Computed values

BiPtI (P42/mmc) by r2SCAN+rVV10 → bulk elastic modulus 31 GPa
tetragonal Sr₂Ni₃CuP₄ (P4̄m2, No. 115), spin polarisation off by r2SCAN → bulk elastic modulus 76 GPa
SrAg2Si2 (I4/mmm) by r2SCAN → bulk elastic modulus 78 GPa
rhombohedral AgOsF₆ (R3̄, No. 148) by r2SCAN → bulk elastic modulus 15 GPa
YScSe3 (Pnma) by r2SCAN → bulk elastic modulus 67 GPa
hexagonal Sc₂Co₃Si (P6₃/mmc, No. 194) by r2SCAN → bulk elastic modulus 137 GPa
W2Ni3As (P63/mmc) by r2SCAN → bulk elastic modulus 276 GPa
orthorhombic LiEu₂CuSb₂ (Pmmn, No. 59) by r2SCAN → bulk elastic modulus 44 GPa